## InAgAu2Sn2 (space group Immm)
PBE results
volume: 22 Å³/atom

## CaHI, sheet
PBE+SOC results
calculated smallest direct gap: 3.624 eV

## Y6TaNbO14 (space group C2/m), +1.5% (010) biaxial strain, out-of-plane dimension fixed
PBE results
mean distance to the nearest neighbour: 2.113 Å
shortest distance from Y to its first shell of neighbours: 2.205 Å
longest distance from Y to its first shell of neighbours: 2.637 Å

## Zr3C2 (space group R3m)
SCAN results
volume: 16 Å³/atom

## CrPtSe4 (space group P-3m1)
rev-vdW-DF2 results
calculated band gap: 0.0 eV

## NbGe2 (space group I4/mmm), starting prototype: MoSi2
PET-OMAD-S (machine-learned potential) results
formation energy: -0.4 eV/atom
lab value: NbGe2 (hexagonal, P6222): formation enthalpy = -87.1 kJ/mol, or -0.301 eV/atom (298 K, derived from disproportionation temperature and thermodynamic data)

## AgCuAl2 (space group P4mm), -3% uniaxial strain along [100]
PET-OMat-S (machine-learned potential) results
volume: 15 Å³/atom

## PbSnNF, free-standing 2D crystal, under an in-plane biaxial strain of +2.4%
PET-OMat-S (machine-learned potential) results
remark: doubtful: it relaxed to a cell whose proportions differ from the given one's by over 8%
energy relative to the unstrained cell: 6.215 meV/atom
mean in-plane stress, positive in tension: 1.032 N/m

## FePO4-II, ε_biax = -1% in the (001) plane
PBEsol results
remark: doubtful: the average over energy may be far from the value at the Fermi level itself, and can even change the other way
density of states within about 0.4 eV of the Fermi level: 0.261 states/eV per atom
spin polarisation near the Fermi level: -18.48 %

## AgYSe2 (space group P3m1)
GW (G₀W₀@PBE) results
calculated smallest direct gap: 1.651 eV

## GaAl4As5 (space group R3m), +3.6% (0001) biaxial strain, out-of-plane dimension fixed
PBE results
energy relative to the unstrained cell: 28.76 meV/atom
mean in-plane stress, positive in tension: 5.040 GPa

## rocksalt NbC
PBEsol results
density: 7.926 g/cm³
mean distance to the nearest neighbour: 2.223 Å
lattice constant a: 4.447 Å
mean distance from the Nb site to its 6 nearest neighbours: 2.223 Å
lab value: density = 7.8 g/cm³ (face-centred cubic), a = 4.47 Å (fcc, 298 K)